Calculated properties

According to r2SCAN meta-GGA, cubic Au3HfTe4 (P-43m, #215) has a magnetic moment of 0.00 μB/atom. At the DFT (PBEsol) level, monoclinic Zr2SeS2 (C2/m, #12) shows a magnetic moment of 0.00 μB/atom. According to r2SCAN+rVV10, orthorhombic Ga4Se3 (Pnnm, #58) has a magnetic moment of 0.00 μB/atom. According to r2SCAN meta-GGA, MgGeTeO6 (P42nm) has a magnetic moment of 0.00 μB/atom. According to r2SCAN+rVV10, monoclinic ZrCo3Si2 (C2/m, #12) has a magnetic moment of 0.00 μB/atom. At the optB86b-vdW level, orthorhombic AgCu2SbS4 (Pmn21, #31) shows a magnetic moment of 0.00 μB/atom. According to r2SCAN+rVV10, monoclinic Ag2SnF8 (C2/m, #12) has a magnetic moment of 0.00 μB/atom. According to r2SCAN meta-GGA, orthorhombic Ba3Cu4As4 (Immm, #71) has a magnetic moment of 0.00 μB/atom.